First-principles data

Compound  Case  Theory  Remark  Energy change on moving the solute from a substitutional site in bulk Mo to the segregation site [eV]
Mn at the Σ3 (112)[1-10] symmetric tilt grain boundary in bcc Mo  substituting on the most compressed Mo site, one solute atom per 0.73 nm²  r²SCAN  this method missed its lab check  0.11